DFT results

InGaAl2P2Sb2 (space group Cm) / r2SCAN meta-GGA / shortest interatomic distance: 2.447 Å
triclinic ordered BaSn0.75Ge0.25O3 (space group P1, #1) / DFT (PBEsol) / formation energy from the elements: -2.23 eV/atom
Cd2SnSi2O8 (space group C2/m), F substituting for O (site 2 of 4), 1 in 16 / r2SCAN meta-GGA / unit cell dimension a: 13.43 Å / b: 3.050 Å / c: 10.41 Å / average distance from the dopant atom to the nearest neighboring atom: 1.625 Å / change in cell volume per atom: 2.412 %
(110) orthorhombic LaTaO4 surface (space group Cmc2_1, #36), d_slab = 11.4 Å / N12-SX / ionization energy: 6.61 eV
orthorhombic WCrB (space group Immm, #71) / DFT (PBEsol) / density of states within about 0.2 eV of the Fermi energy: 0.487 states/eV per atom
orthorhombic Mg2GaPN4 (space group Pmn2_1, #31), Ge-for-Ga substitution, 1-in-4 replacement / TASK / net spin magnetization integrated over the cell: 0.998 μB / maximum spin magnetic moment on a single atom: 0.261 μB
Y5CuIn4 (space group P4/mmm), (110) surface, 7.4 Å film / HSE06 hybrid DFT / calculated energy band gap: 0.00 eV
Ti2NbP (space group Cmcm) / r2SCAN meta-GGA / volume per atom: 15.6 Å^3/atom
(101) tetragonal MnFe2F8 surface (space group I-42m, #121), d_slab = 4.3 Å / r2SCAN meta-GGA (remark: not the ground state) / net magnetic moment μ: 1.36 μB per atom
IrRh2Co5 (space group C2221) / PET-OMat-S (machine-learned potential) / Voigt–Reuss–Hill shear modulus: 102.1 GPa / VRH Young's modulus: 226.1 GPa / maximum zone-centre vibrational frequency of the computational cell: 246.0 cm-1 / energy of mixing ΔE_mix (reference states: Rh3Co5 and Ir3Co5, both in space group I-4m2): 1.378 meV per atom / ν (Hill average): 0.108 / polycrystalline longitudinal sound velocity: 4.434 km s⁻¹
monoclinic Pt3TeSe2S3 (space group Cm, #8) / HSE06+D3(BJ) (remark: doubtful: it includes the strain energy of another functional's geometry) / formation energy from the elements: -0.46 eV/atom
NbCrTe5 (space group P21/m), (001) surface, 20.1 Å film / DFT (PBEsol) / surface energy per unit area: 0.42 J/m2